Simulation summary

Crystal; Space group; System; Functional; Remark; Result; measured
Co3Ti2Sc; P4/mmm; (1 1 0) surface, thickness t = 8.4 Å; SevenNet-0 (machine-learned potential); -; surface energy 1.38 J/m2; -
SnGa4In3Ba2; P-4m2; V_Ga[0] center (site 3 of 3), relative to the pure elements, supercell of 30 atoms; DFT (r2SCAN); -; defect formation energy 0.77 eV; -
ordered AlP0.25As0.75; P-4m2; Cd_Al center (next to 4 As), 1-in-16 replacement; DFT (r2SCAN); -; "lattice constant a 3.975 Å; lattice constant c 11.41 Å; mean distance from the doped site to its 4 nearest neighbours 2.614 Å; change in volume per atom 1.175 %"; -
Bi3Sr5; P6_3/mcm; Pb_Bi center, 1-in-12 replacement; PET-MAD-S 1.6 (machine-learned potential); -; substitution energy 0.72 eV; -
Zn7Hf6; R-3m; -; SevenNet-0 (machine-learned potential); -; energy of formation -0.19 eV/atom; -
ordered GeS0.375Se0.5Te0.125; Cm; Li_Ge center (site 5 of 8), 1-in-24 replacement; DFT (PBEsol); -; "calculated gap between filled and empty levels 0.000 eV; calculated widest gap near the Fermi level 0.210 eV"; -
TaZrAlO6; P4_2nm; -; hybrid DFT (HSE06); -; "lattice constant a 4.664 Å; lattice constant c 9.154 Å; density 6.591 g/cm³; mean distance to the nearest neighbour 1.947 Å; shortest distance between two atoms 1.911 Å"; -
PoGa2Se4; I4/m; -; hybrid DFT (HSE06); -; calculated band gap 2.14 eV; -
SrIr2As2; I4/mmm; -; DFT (r2SCAN); -; density of states within about 0.4 eV of the Fermi level 0.398 states/eV per atom; -
Al2Si2O7; P2_1/c; -; hybrid DFT (HSE06); -; "lattice constant a 4.740 Å; lattice constant b 9.298 Å; lattice constant c 5.361 Å; density 3.216 g/cm³; mean distance to the nearest neighbour 1.640 Å; β of the conventional cell 103.8 °"; Al2Si2O7 (metakaolinite): density = 2.6 g/cm³ (298 K)
NiAgK2Br6; R-3; (10-10) surface, thickness t = 6.3 Å; DFT-LDA; -; net moment 0.22 μB/atom; -
In2BiSbTe6; Pm; 2D sheet, 1-layer; r2SCAN+D3(BJ); -; cleavage energy 0.32 J/m2; -
BiNiLa; F-43m; (1 1 0) surface, thickness t = 11.7 Å; hybrid DFT (HSE06); -; calculated band gap 0.42 eV; -
Bi7Hf4Sb; I-42m; -; OFR2; doubtful; density of states within about 0.4 eV of the Fermi level 0.352 states/eV per atom; -
InGdMg; P-62m; Ar_i[0] center, relative to the pure elements, supercell of 27 atoms; DFT (PBEsol); -; defect formation energy 4.72 eV; -
SnSr3BaS5; Cm; -; DFT (r2SCAN); -; volume 28.3 Å³/atom; -
AlZr3C2 MAX phase; -; Ti_Al center, 1-in-6 replacement; DFT (r2SCAN); -; "lattice constant a 3.327 Å; lattice constant c 19.94 Å; mean distance from the doped site to its 12 nearest neighbours 3.189 Å; change in volume per atom -0.462 %"; -
Al4CuCo2Ru; P4/mmm; V_Co[0] center (site 1 of 2), 32-site supercell; BEEF-vdW; -; density of states within about 0.4 eV of the Fermi level 0.369 states/eV per atom; -
Fe5Al3B2; P4/mbm; -; DFT (r2SCAN); -; "lattice constant a 8.589 Å; lattice constant c 2.882 Å"; -
Pt5Rh; Cmmm; (1 0 0) surface, thickness t = 3.9 Å; DFT (r2SCAN); -; "mean distance to the nearest neighbour 2.669 Å; distance between the film's outermost nuclei 1.869 Å; shortest distance between two atoms 2.650 Å"; -
Sc2Rh4Cu2B; I4/mmm; Al substituting for B, 1 in 4; HISS; -; density of states within about 0.4 eV of the Fermi level 0.179 states/eV per atom; -
Al7Co2Fe2; C2/m; (0 1 0) surface, thickness t = 7.4 Å; EAM (force field); -; surface energy 1.37 J/m2; -
orthorhombic tungsten phosphide; -; (0 1 0) surface, thickness t = 9.7 Å; DFT (PBEsol); -; work function 4.54 eV; -
V5S8 (pentavanadium octasulfide); C2/m; Cl_V center (site 3 of 3), 1-in-10 replacement; PBEsol+DMFT; -; "largest lasting moment of a d shell in the paramagnet 1.888 μB; largest instantaneous moment of a d shell 2.385 μB"; -